DFT results

BaPt3P2 (C2/m) by HSE -> computed E_g (direct) 0.24 eV
Lu2Al47B98 (P6/m) by r²SCAN -> theoretical density 3.53 g/cm³, energy relative to competing phases 35 meV atom⁻¹, energy of cohesion 5.40 eV per atom, D(E_F) 0.13 per eV per atom
PrIF2 (P-3m1) by r2SCAN+rVV10 (remark: 4f moments left out) -> total magnetic moment per atom 0.00 μ_B/atom
W2CoSn (P4/nmm) by r²SCAN -> heat of formation 0.19 eV per atom
TiAl2Ge (P42/mmc) by r²SCAN -> theoretical density 4.73 g/cm³, energy relative to competing phases 65 meV atom⁻¹, energy of cohesion 4.28 eV per atom, D(E_F) 0.38 per eV per atom
Ti5Os4 (P-3m1) by r²SCAN -> modulus of rigidity (G) 130 GPa, Young modulus 330 GPa
EuGa14SiAs16 (I-42m) by r²SCAN (remark: the magnetic order is undecided) -> total magnetic moment per atom 0.22 μ_B/atom
TiFeSb (P4/nmm) by r²SCAN -> largest atom-resolved magnetic moment 2.42 μ_B, net magnetization 0.26 T, absolute spin polarisation at the Fermi level 49 %
Ti3O (10-10) surface (P63/mmc) by r²SCAN -> E_vac − E_F 3.76 eV
Y4O3(O2)3 (C2/m), (001) surface by r2SCAN+rVV10 -> specific surface energy 0.66 J/m²
Hf2TaW3 (01-12) surface (P-3m1) by r²SCAN -> E_vac − E_F 4.65 eV
Li2AuAl (110) surface (F-43m) by r²SCAN -> E_vac − E_F 3.88 eV